Calculated properties

Q: What does LAK on r2SCAN geometries give for a Zn atom (bonded to 4 O; 2.85 Å from the defect) at an O vacancy holding one H (charge +1; as H on metal; the missing O was bonded to 2 In and 1 Ga; nearest metals Ga at 1.9 Å, In at 2.3 Å, In at 2.6 Å, Zn at 2.8 Å and In at 3.1 Å) in amorphous InGaZnO4 cooled from the melt at 270 K/ps (remark: such values missed their lab check; a learned potential made the glass)?
A: The ⁶⁷Zn quadrupole coupling C_Q (eQV_zz/h) is 24.5 MHz.